We ran r2SCAN on the point defect As$_{\mathrm{i}}$ (q = 0) in Rh$_{6}$SrSiAs$_{3}$ (P-6m2, No. 187) (33-atom cell) and found that its density of states within about 0.4 eV of the Fermi level is 0.429 states/eV per atom. When a neutral Al vacancy (site 2 of 3) in GaAl3PSb3 (R3m) (32-atom cell) is calculated with N12, the density of states within about 0.4 eV of the Fermi level is 0.253 states/eV per atom. We ran r2SCAN on the point defect Ag$_{\mathrm{Cu}}$ (site 2 of 3) in Cu$_{3}$Pd$_{4}$Mn (P4/mmm, No. 123) (1 in 12) (remark: not the ground state) and found that its density of states within about 0.4 eV of the Fermi level is 0.353 states/eV per atom, its spin polarisation near the Fermi level is -1.14 %, its net spin moment of the cell is 18.98 μB and its largest spin moment on one atom is 4.257 μB. When W (Pm-3n, No. 223) is calculated with r2SCAN, the density of states within about 0.4 eV of the Fermi level is 0.384 states/eV per atom. We ran r2SCAN+rVV10 on Zn$_{3}$NiRh$_{2}$ (P-3m1, No. 164) and found that its density of states within about 0.4 eV of the Fermi level is 0.462 states/eV per atom. We ran optB86b-vdW on the point defect Sn$_{\mathrm{S}}$ (q = 0) (site 4 of 7) in ordered SnS$_{1.75}$Te$_{0.25}$ (Pm, No. 6) (24-atom cell) and found that its density of states within about 0.4 eV of the Fermi level is 0.233 states/eV per atom. When the point defect Se$_{\mathrm{Te}}$ in Hf$_{3}$S$_{5}$Te (P3m1, No. 156) (1 in 4) is calculated with r2SCAN+D3(BJ) (remark: doubtful), the density of states within about 0.4 eV of the Fermi level is 0.150 states/eV per atom. When Cu$_{4}$RhNb (F-43m, No. 216) is calculated with r2SCAN, the density of states within about 0.4 eV of the Fermi level is 0.369 states/eV per atom. We ran OFR2 on the point defect O$_{\mathrm{i}}$ (q = 0) in AuMg$_{7}$ (Fm-3m, No. 225) (64-atom cell) (remark: doubtful) and found that its density of states within about 0.4 eV of the Fermi level is 0.450 states/eV per atom. We ran LDA on the point defect As$_{\mathrm{N}}$ (next to 2 Nb and 3 Ta) in ordered Ta$_{0.5}$Nb$_{0.5}$N (P321, No. 150) (1 in 18) and found that its density of states within about 0.4 eV of the Fermi level is 0.170 states/eV per atom. When a neutral Sn-on-Cu antisite (site 5 of 5) in AuCu5Sn3Bi3 (P3m1) (36-atom cell) is calculated with HSE06, the density of states within about 0.4 eV of the Fermi level is 0.324 states/eV per atom. When the point defect Nb$_{\mathrm{Ta}}$ in MoTaZr$_{2}$C$_{4}$ (P1, No. 1) (1 in 4) is calculated with r2SCAN (remark: doubtful: the cells may differ in a second way, such as a distortion that only some of them made, so their differences needn't come from the stated change), the density of states within about 0.4 eV of the Fermi level is 0.321 states/eV per atom. We ran PBEsol on W substituting for Ag in B11 TiAg (P4/nmm) (1 in 16) and found that its density of states within about 0.4 eV of the Fermi level is 0.650 states/eV per atom. When the point defect O$_{\mathrm{i}}$ (q = 0) in ordered ScTe$_{0.25}$Se$_{0.75}$ (Pmmm, No. 47) (32-atom cell) is calculated with OFR2 (remark: doubtful: the average over energy may be far from the value at the Fermi level itself, and can even change the other way), the density of states within about 0.4 eV of the Fermi level is 0.606 states/eV per atom. We ran r2SCAN on the point defect Pb$_{\mathrm{Si}}$ (8-fold site) in Nb$_{5}$Si$_{4}$ (P6$_{3}$/mcm, No. 193) (1 in 16) and found that its density of states within about 0.4 eV of the Fermi level is 0.548 states/eV per atom. We ran r2SCAN on Cr$_{2}$MnGeSe$_{6}$ (R3, No. 146) and found that its density of states within about 0.4 eV of the Fermi level is 0.345 states/eV per atom, its spin polarisation near the Fermi level is 39.07 % and its largest spin moment on one atom is 4.020 μB. We ran PBEsol on Ga$_{3}$Cu$_{3}$Pd (P6$_{3}$/m, No. 176) and found that its density of states within about 0.4 eV of the Fermi level is 0.275 states/eV per atom. We ran PBEsol on MnNi3TeSe3 (R3m) and found that its density of states within about 0.4 eV of the Fermi level is 0.664 states/eV per atom. When the point defect Cu$_{\mathrm{Te}}$ (q = 0) (next to 3 Ag, 2 Sn and 1 Te) in SnCuAgTe$_{3}$ (P2$_{1}$/m, No. 11) (24-atom cell) is calculated with r2SCAN+D3(BJ)-ATM+SOC (remark: doubtful: the cells may differ in a second way, such as a distortion that only some of them made, so their differences needn't come from the stated change), the density of states within about 0.4 eV of the Fermi level is 0.402 states/eV per atom. When the point defect V$_{\mathrm{Sc}}$ (q = 0) (15-fold site) in PtSc$_{3}$C (Imma, No. 74) (30-atom cell) is calculated with PBEsol, the density of states within about 0.4 eV of the Fermi level is 0.758 states/eV per atom. When NbTa$_{2}$B$_{6}$ (P-31m, No. 162) is calculated with LDA, the density of states within about 0.4 eV of the Fermi level is 0.320 states/eV per atom. When WNb$_{5}$Ta$_{4}$ (Amm2, No. 38) is calculated with r2SCAN+SOC, the density of states within about 0.4 eV of the Fermi level is 1.240 states/eV per atom. We ran AM05 on the point defect Ga$_{\mathrm{Al}}$ (site 2 of 3) in Al$_{4}$CuAg$_{3}$La$_{2}$ (P-4m2, No. 115) (25% Ga) and found that its density of states within about 0.4 eV of the Fermi level is 0.635 states/eV per atom. We ran PBEsol on the point defect Sn$_{\mathrm{Pt}}$ in A15 PtCr$_{3}$ (Pm-3n, No. 223) (1 in 8) and found that its density of states within about 0.4 eV of the Fermi level is 1.257 states/eV per atom. When NbAu2 (P6/mmm) is calculated with HSE06, the density of states within about 0.4 eV of the Fermi level is 0.251 states/eV per atom. We ran PBEsol on Co3CuAu5In6 (P31m) (middle pair) and found that its density of states within about 0.4 eV of the Fermi level is 0.776 states/eV per atom, its spin polarisation near the Fermi level is -39.21 %, its largest spin moment on one atom is 1.031 μB and its interaction energy of the pair (negative for attraction) is -0.087 eV. When the point defect Zn$_{\mathrm{Cu}}$ (10-fold site) in Al$_{5}$Cu$_{3}$Ir$_{2}$ (C2/m, No. 12) (1 in 12) is calculated with r2SCAN, the density of states within about 0.4 eV of the Fermi level is 0.299 states/eV per atom. We ran HSEsol on In$_{2}$Ni$_{6}$N (Fm-3m, No. 225) (remark: doubtful: the average over energy may be far from the value at the Fermi level itself, and can even change the other way) and found that its density of states within about 0.4 eV of the Fermi level is 0.331 states/eV per atom. We ran AM05 on Ta8PdIr23 (P4/mmm) and found that its density of states within about 0.4 eV of the Fermi level is 0.404 states/eV per atom. When the point defect Rh$_{\mathrm{Ta}}$ in 2H-TaS$_{2}$ (P6$_{3}$/mmc, No. 194) (1 in 8) is calculated with r2SCAN+rVV10 (remark: doubtful: the cells may differ in a second way, such as a distortion that only some of them made, so their differences needn't come from the stated change), the density of states within about 0.4 eV of the Fermi level is 0.368 states/eV per atom. We ran PBEsol on the point defect Ge$_{\mathrm{Pt}}$ in L1₁-ordered CuPt (1 in 16) and found that its density of states within about 0.4 eV of the Fermi level is 0.519 states/eV per atom. When the point defect Pt$_{\mathrm{Co}}$ (3-fold site) in Al$_{4}$AgCo$_{2}$ (R3m, No. 160) (1 in 8) is calculated with PBEsol, the density of states within about 0.4 eV of the Fermi level is 0.600 states/eV per atom, the spin polarisation near the Fermi level is -23.61 %, the net spin moment of the cell is 5.144 μB and the largest spin moment on one atom is 1.060 μB.